Simulation summary

With PET-OMat-S (machine-learned potential), we obtain for the ytterbium zinc antimonide YbZn₂Sb₂ [#164] (remark: doubtful: it relaxed to a cell whose proportions differ from the given one's by over 8%) a bulk modulus of 57 GPa.

Calculations on ordered YGa₀.₅Al₁.₅N₃ [#8] with MACE-MPA-0+D3(BJ) (machine-learned potential) yield a lowest optical phonon at the zone centre (negative if imaginary) of 86.20 cm⁻¹.